First-principles data

formula & symmetry & functional & remark & alloy formation enthalpy from the Fm3̄m parent compounds TaCo₂Ga and NbCo₂Ga [meV/atom] \\
\hline
TaNb₃Co₈Ga₄ & Pm3̄m & WC & doubtful: it includes the strain energy of another functional's geometry & -0.361 \\
Ta₃NbCo₈Ga₄ & Pm3̄m & DFT (PBEsol) & - & -0.281 \\